Simulation summary

formula  symmetry  system  theory  remark  result
cubic MnCo3Se4  P-43m  chromium replacing manganese, 1-in-4 replacement  DFT (r2SCAN)  doubtful  density of states within about 0.4 eV of the Fermi level 0.578 states/eV per atom; spin polarisation near the Fermi level 12.46 %; net spin moment of the cell 6.975 μB; largest spin moment on one atom 2.723 μB
rhombohedral GeHfO3  R3m  vanadium replacing hafnium, 1-in-9 replacement  hybrid DFT (HSE06)  doubtful  computed widest gap near the Fermi level 2.758 eV
trigonal AuAg2In  P-3m1  neutral gold monovacancy, 36-atom supercell  DFT (r2SCAN)  doubtful  density of states within about 0.4 eV of the Fermi level 0.275 states/eV per atom
tetragonal Tl4InBr5 (110) surface  I4/m  14.6 Å thick film  DFT-PBEsol  -  ionization energy 4.88 eV
hexagonal yttrium disilicide  -  palladium replacing silicon, 1-in-16 replacement  DFT (r2SCAN)  doubtful: the k-mesh, or the interpolation on it, may be too coarse  change in volume per atom -0.351 %
tetragonal YRhInGa4  P4/mmm  copper replacing gallium, 1-in-16 replacement  hybrid DFT (HSE06)  -  density of states within about 0.4 eV of the Fermi level 0.249 states/eV per atom
AcCuF6  R-3m  (11-20) surface, 10.7 Å film  DFT (r2SCAN)  -  ionization energy 9.23 eV
AgNO3  P21212  (001) surface, 15.3 Å film  DFT (LDA)  -  electron affinity 4.71 eV
tetragonal Nb10MoWSn4  I-42m  -  DFT (r2SCAN)  -  energy of formation -0.19 eV/atom
Ga2TeSe  -  neutral selenium monovacancy in a sheet, 32 atoms per supercell, pure elements as reference  DFT (LDA)  doubtful: it includes the strain energy of another functional's geometry  defect formation energy 2.82 eV
Cs2RhF6  P-3m1  -  DFT (r2SCAN)  doubtful: the run may have ended in a false, metastable or unconverged electronic or spin state  energy of formation -2.47 eV/atom
monoclinic Rh2CoSe6  C2/m  -  hybrid DFT (HSE06)  doubtful: it includes the strain energy of another functional's geometry  energy of formation -0.48 eV/atom
CsVS2O8  P-3  -  hybrid DFT (HSE06)  -  computed gap between filled and empty levels 3.200 eV; largest spin moment on one atom 1.669 μB
monoclinic CuAu3In5Sn3  Cm  -  MACE-MPA-0 (machine-learned potential)  -  shear modulus (Hill average) 16.30 GPa; Young's modulus (Hill average) 44.79 GPa; highest zone-centre vibration of the computed cell 137.0 cm⁻¹; energy of mixing from Au4In5Sn3 and Cu4In5Sn3 in the I-42m structure 3.322 meV/atom; Poisson's ratio (Hill average) 0.374; longitudinal speed of sound in a polycrystal 3.011 km/s
monoclinic Fe4B3 (001) surface  C2/c  3.7 Å thick film  DFT (LDA)  doubtful: it includes the strain energy of another functional's geometry  surface energy 4.06 J/m2
hexagonal Y3IrAu2In3  P-62m  -  SevenNet-0 (machine-learned potential)  -  volume 23.0 Å³/atom